Within BEEF-vdW, FeCoGe2 (space group P6/mmm) (compare: mixture) is found to have a BEEF-vdW formation energy of -0.088 eV per atom, a BEEF-vdW ensemble spread in E_form of 0.095 eV per atom, a spread of ΔE = E − E(competing-phase mixture) of 56 meV per atom and a fraction of the ensemble in which it is lower in energy than the mixture of competing phases of 49 %. Within PBEsol, Ti5Co2AgC5 (space group Pmma) is found to have a bulk modulus of 216 GPa. Within r2SCAN, MnCoGa2 (space group P4/mmm) is found to have a ΔH_f of -0.18 eV per atom. WFe4B2P (space group I4/mcm) was studied in r2SCAN, where its net spin moment equals 0.00 μ_B/atom. Within r2SCAN, SrInSi (space group Pnma) (no spin) is found to have a volume per atom of 26.4 A^3/atom. Within r2SCAN+rVV10, the (111) LaSbS surface (space group P21/m) is found to have a γ_surf of 0.76 J/m2. the (111) SrSnSe2 surface (space group P4/mmm) was studied in r2SCAN+rVV10, where its γ_surf equals 0.50 J/m2. ZnAl2Se4 (space group Imma) was studied in r2SCAN, where its net spin moment equals 0.00 μ_B/atom.